DFT results

When substitutional Fe on the Mo site at the maximum of the generalized stacking fault energy (GSFE) curve for 1/2[1-11] slip on the (110) plane in cubic Mo (Im-3m) is calculated with r²SCAN, the Bader charge of Fe (on the site nearest the fault plane) is -0.05 e, the distance from Fe to its nearest atom (on the site nearest the fault plane) is 2.692 Å, the Bader charge of Fe (far from the fault) is 0.01 e, the distance from Fe to its nearest atom (far from the fault) is 2.727 Å and the relaxation volume (far from the fault) is -2.8 Å³.

We ran r2SCAN+rVV10 on Fe adatom on a free-standing 1H-MoS$_{2}$ monolayer containing a single top-layer S vacancy (initial adsorption site, atom arriving from below) and found that its Bader charge of Fe is 0.78 e, its Hirshfeld moment of Fe is 2.76 μB, its net spin moment is 2 μB, its shortest Fe-S distance is 2.24 Å and its shortest Fe-Mo distance is 2.82 Å.

We ran r2SCAN+rVV10 on lone Fe atom on a substrate-free pristine GaS single layer (as adsorbed) and found that its Bader charge of Fe is 0.43 e, its Hirshfeld moment of Fe is 3.60 μB, its net spin moment is 4 μB and its shortest Fe-S distance is 2.52 Å.

When Fe at the N position (Fe$_{N}$) in cubic TiN (Fm-3m) is calculated with r²SCAN, the Bader charge of Fe is -1.34 e, the magnetic moment of Fe is 0.0 μB, the relaxation volume is 8.5 Å³ and the shortest Fe-Ti distance is 2.19 Å.

When one Fe atom on suspended single-layer 1H-MoTe$_{2}$ with two vertically aligned Te vacancies, one per face (as adsorbed) is calculated with r2SCAN+rVV10, the Bader charge of Fe is 0.24 e, the Hirshfeld moment of Fe is 3.00 μB, the net spin moment is 2 μB and the shortest Fe-Mo distance is 2.45 Å.

When Fe on W's site at the stacking fault on (110) in WSi2 (I4/mmm) (with a shift of 1/4[1-11]) is calculated with r²SCAN, the Bader charge of Fe (on the site nearest the fault plane) is 0.10 e, the distance from Fe to its nearest atom (on the site nearest the fault plane) is 2.513 Å, the Bader charge of Fe (far from the fault) is 0.13 e, the distance from Fe to its nearest atom (far from the fault) is 2.564 Å and the relaxation volume (far from the fault) is -3.2 Å³.

When Fe_Ga at the (0001) extrinsic stacking fault in hexagonal GaN (P6$_{3}$mc) (defect charge of 0) is calculated with r²SCAN, the Bader charge of Fe (on the site nearest the fault plane) is 1.52 e, the distance from Fe to its nearest atom (on the site nearest the fault plane) is 1.963 Å, the Bader charge of Fe (far from the fault) is 1.54 e, the distance from Fe to its nearest atom (far from the fault) is 1.967 Å and the relaxation volume (far from the fault) is 0.9 Å³.

When Fe_Al at the ISF on the (111) plane in cubic AlP (F-43m) (defect charge of 0) is calculated with r²SCAN, the Bader charge of Fe (on the site nearest the fault plane) is 0.96 e, the distance from Fe to its nearest atom (on the site nearest the fault plane) is 2.352 Å, the Bader charge of Fe (far from the fault) is 0.96 e, the distance from Fe to its nearest atom (far from the fault) is 2.353 Å and the relaxation volume (far from the fault) is -1.2 Å³.